First-principles data

At the B3LYP-D4/C-PCM with no outer waters level, aqueous [Zn(SO4)(H2O)5] (octahedral, singlet, ligand bound by 1 sulfuryl O; ligand, in any protonation state: sulfate) shows a bond length from Zn to the ligand's sulfuryl O of 2.070 Å, a shortest bond length from Zn to water of 2.134 Å and a longest bond length from Zn to water of 2.147 Å.
According to B3LYP-D4/C-PCM with no outer waters, [Zn(SO4)2(H2O)4]²⁻ in aqueous solution (octahedral, singlet, ligand bound by 2 sulfuryl O; ligand, in any protonation state: sulfate) has a bond length from Zn to the ligand's sulfuryl O of 2.088 Å, a shortest bond length from Zn to water of 2.153 Å and a longest bond length from Zn to water of 2.162 Å.